Calculated properties

PBEsol on HSE06 geometries run on 4H-SiC, Si_C–Cᵢ pair, 4H polytype, charge +1, spin 1/2, on the quasi-cubic site of C, about Cs symmetry, nucleus: C with 4 Si at 1.82 to 1.87 Å, 2.7 Å from the atom with the most spin, mean of 2 alike (remark: this charge is never the stable one) finished: isotropic ¹³C hyperfine coupling a = 13.2 MHz, axial ¹³C hyperfine coupling b (A∥ = a + 2b) = 1.70 MHz, net spin on the atom (in its Voronoi cell) = 0.017 electrons